DFT results

MgHfN2 (#141), face: (1 0 0) by a search for surface states (r²SCAN) => calculated part of the energy gap E_g taken up by surface states 0.07 eV, calculated band gap narrowing due to occupied surface states 0.07 eV, calculated extent of unoccupied surface states into the band gap 0.00 eV
HfCoGa5 (P4/mmm) by r²SCAN+rVV10 => bulk modulus K 126 GPa
Ag2MgGeTe4 (I-42m) by HSE06+D3 => atomic volume 30.3 Å³ per atom
iron monoaluminide (#123) by r2SCAN => bulk modulus K 110 GPa [experiment: FeAl (B2, Pm-3m): bulk modulus = 152 GPa]
Li5NbO5 (#12) by HSE06 => calculated energy band gap 4.63 eV
TaAu5 (#123) by r2SCAN => formation enthalpy -0.05 eV atom⁻¹
TbSeI (#59) by HSE06 (remark: 4f levels left out) => calculated energy band gap 2.95 eV
ScZr2N3 (P-3m1) by r²SCAN+rVV10 => formation enthalpy -2.12 eV atom⁻¹
palladosilicide (dipalladium silicide), (0001) surface plane, slab: large by r2SCAN => E_ads of CO (r2SCAN) -1.114 eV
BaLaPd2Sb2 (#164) by r2SCAN => surface energy of the most stable facet and termination 0.65 J/m², Φ (lowest-energy face, lowest-energy termination) 3.07 eV
SnGeO4 (#109) by HSE06 => n-type Fermi surface complexity factor N_v*K* from HSE06 1, minimum eigenvalue of the electron effective mass tensor at the HSE06 level 0.22 mₑ, HSE06 electron effective mass along the heaviest direction 0.28 mₑ, assured Fermi surface complexity factor for electrons from HSE06 1, assured conduction-band density of states effective mass at the HSE06 level 0.25 mₑ, min[E_CB2(k) − E_CB1(k)] for k near the CBM (HSE06, up to 5 eV) 3.50 eV
V6IrSi (#200) by r2SCAN => magnetic moment per atom 0.00 Bohr magnetons per atom
Bi2Sn4Se7 (#12) by r²SCAN+rVV10 => mass per unit volume 6.49 g/cm^3, signed distance to the hull of all other phases (positive above) 58 meV per atom, cohesive energy 3.32 eV atom⁻¹, electronic density of states at the Fermi level N(E_F) 0.06 per eV per atom [experiment: Bi2Sn4Se7 (cubic, Fm-3m): density = 6.254 g/cm³ (298 K)]
AgGaP2Se6 (Pbca) by r²SCAN+rVV10 => magnetic moment per atom 0.00 Bohr magnetons per atom
NaSn(HPO4)F (#14) by HSE06 => calculated energy band gap 4.50 eV
PrCuGe2 (#63) by r²SCAN+rVV10 => formation enthalpy -0.66 eV atom⁻¹
Li2PdGe(111) (#216) by r²SCAN+rVV10 => γ_surf 0.92 J/m²
PbTi2O6 (C2/m), (10-1) surface by HSE06, as a correction to r²SCAN+rVV10 (remark: about 0.3 eV more on a face of like energy) => HSE06-calculated ionization energy (IE) 8.18 eV, electron affinity χ calculated with HSE06 5.91 eV
BiSc3Te2 (#71) by r2SCAN => equilibrium crystal shape (ECS) elongation 1.02, flatness of the equilibrium crystal habit 1, mean specific surface energy of the Wulff polyhedron 0.385 J/m², energy of formation of a 5 nm nanocrystal -1.043 eV atom⁻¹, equilibrium crystal shape (ECS) sphericity Ψ 0.81
La5Pt2O12 (#12) by r²SCAN+rVV10 => formation enthalpy -2.76 eV atom⁻¹
La3CuSiS7 (P63), (20-21) surface by r2SCAN => γ_surf 0.74 J/m²
AgMn4O8 (I4/m) by HSE06 (remark: the magnetic order is undecided) => magnetic moment per atom 1.00 Bohr magnetons per atom
YbCuAl2(10-11) (#166) by r2SCAN (remark: on the YbAl side of (10−11), next to Al and Yb) => energy of dissociatively adsorbed CH4 with adjacent fragments, using the r²SCAN functional -0.24 eV
Cd3O2S (#9) by DD-r²SCANH with spin-orbit coupling => calculated energy band gap 1.39 eV
Lu7Y8VO16(O2)8(001) (#8) by r2SCAN (remark: may be polar) => γ_surf 0.83 J/m²
CuMg15S16(100) (#139) by r2SCAN => γ_surf 0.50 J/m²
Ba4SbAsO (#107) by HSE06 => calculated energy band gap 1.20 eV
Mn2Se3 (#12) by r2SCAN => mass per unit volume 5.33 g/cm^3, signed distance to the hull of all other phases (positive above) 6 meV per atom, cohesive energy 3.58 eV atom⁻¹, electronic density of states at the Fermi level N(E_F) 0.26 per eV per atom
Mn3Pt(10-12) (#194) by r2SCAN => γ_surf 1.74 J/m²
LaSc7In24S48 (#146) by r²SCANh => calculated E_gap with SO coupling 2.39 eV, mass per unit volume 4.45 g/cm^3, signed distance to the hull of all other phases (positive above) 52 meV per atom
SrSmAlO4(100) (#107) by r2SCAN => γ_surf 1.43 J/m²
Ta11NiSi24 (#5) by r2SCAN => formation enthalpy -0.39 eV atom⁻¹